Simulation summary

We ran r2SCAN meta-GGA on a Zn atom (bonded to 4 O; 2.00 Å from the defect) at an O vacancy (charge +2; the missing O was bonded to 2 In and 1 Zn; nearest metals Zn at 2.0 Å, In at 2.5 Å, In at 2.6 Å, Zn at 2.8 Å and Zn at 3.0 Å) in amorphous InGaZnO4 cooled from the melt at 270 K/ps (remark: not checked against measurements; a learned potential made the glass; includes a lasting rearrangement of the glass; without the cell's charged background, about 0.2 eV higher per unit of positive charge; with the core hole its sign may differ) and found that its initial-state Zn 1s binding-energy shift (relative to its element's mean in the defect-free film) is -0.20 eV and its initial-state Zn 1s binding-energy shift (relative to the same atom without the defect) is -0.07 eV.